Calculated properties

Compound, System, Functional, Remark, Result
"thermal ALD of molybdenum films on Mo(110) from Mo(C6H6)2, with H2O as the second reactant", "doses: 10 Pa for 2 s then 100 Pa for 10 s, with 5 s purges", a mean-field microkinetic model on r2SCAN+rVV10//rev-vdW-DF2 (worse than guessing on published processes), "this model missed its lab check; the model has no sink for the precursor's carbon, so any that stays limits growth; saturation is unsure, as dense layers rebuild the surface; self-limited growth, with solid MoC favoured; may be a numerical spike", net growth per cycle (GPC) of Mo at 400 °C 4.6 atoms/nm²
"thermal ALD of Mo3Si on Si-terminated Mo3Si(110) from Mo((CH3)3CN)2(N(CH3)2)2, then SiHCl3, then H2", "doses: 10 Pa for 2 s then 100 Pa for 10 s then 100 Pa for 10 s, with 5 s purges", a mean-field microkinetic model on optB88-vdW//rev-vdW-DF2 (worse than guessing on published processes), "this model missed its lab check; growth from the precursor alone may be false; the model has no sink for the precursor's carbon, so any that stays limits growth; some by-products' volatility is assumed; saturation is unsure, as dense layers rebuild the surface; self-limited growth, off the film's composition, with solid Si3N4 favoured; the precursor alone deposits more if its residues can form a compound", net growth per cycle (GPC) of Mo at 300 °C 1.1 atoms/nm²; net growth per cycle (GPC) of Si at 300 °C 2.1 atoms/nm²
"thermal ABC-type ALD of MoSi2 (A = MoF5, B = SiH4, C = H2) on Si-terminated tetragonal MoSi2(112)", "doses: 10 Pa for 2 s then 100 Pa for 10 s then 100 Pa for 10 s, with 5 s purges", a mean-field microkinetic model on optB88-vdW//rev-vdW-DF2 (worse than guessing on published processes), "this model missed its lab check; growth from the precursor alone may be false; saturation is unsure, as dense layers rebuild the surface; self-limited growth; the amount may depend on the film's assumed reach; growth that counts as self-limited may still rise with the dose", net growth per cycle (GPC) of Mo at 400 °C 8.3 atoms/nm²; net growth per cycle (GPC) of Si at 400 °C 17 atoms/nm²